{"compound": "RhPt2Zn", "space_group": "C2/m", "method": "r²SCAN", "volume [Å3/atom]": 14.3}
{"compound": "KSmSe2", "space_group": "R-3m", "system": "P = 1 GPa", "method": "PBEsol", "volume [Å3/atom]": 28.7}
{"compound": "V2Mn3Al", "space_group": "Cmmm", "system": "-0.8% uniaxial deformation along [100]", "method": "PBEsol", "remark": "doubtful", "volume [Å3/atom]": 11.6}
{"compound": "Na2GeN2", "space_group": "I4/mmm", "system": "under biaxial strain of +0.75% in the (100) plane", "method": "HSEsol", "volume [Å3/atom]": 16.2}
{"compound": "NaHfZrN3", "space_group": "C2/m", "method": "PBEsol", "volume [Å3/atom]": 12.6}
{"compound": "Mg3ZnZr4Rh4", "space_group": "I4mm", "method": "HSEsol", "volume [Å3/atom]": 17.1}
{"compound": "half-Heusler VFeSb", "system": "+0.5% uniaxial deformation along [001]", "method": "WC", "volume [Å3/atom]": 15.7}
{"compound": "Cd4SnSe5", "space_group": "I4/mmm", "method": "TM", "volume [Å3/atom]": 23.2}
{"compound": "ordered Sn0.5Ge1.5C", "space_group": "P3m1", "method": "PET-OMAD-S (machine-learned potential)", "volume [Å3/atom]": 16.7}
{"compound": "Ga4N2PAs", "space_group": "Pm", "method": "r²SCAN", "volume [Å3/atom]": 16.1}
{"compound": "Ti3PtN", "space_group": "Pmmm", "method": "r²SCAN", "volume [Å3/atom]": 13.5}
{"compound": "BaPt2Au4", "space_group": "I4/mmm", "method": "vdW-DF-cx", "volume [Å3/atom]": 19.3}